Simulation summary

Crystal  Space group  Functional  Electron effective mass [m_e]
ordered CdSnS0.5Se1.5  P3m1  GGA-PBEsol  0.57
ordered Sc0.4Ga0.2Al0.4N  R3m  r²SCAN  0.47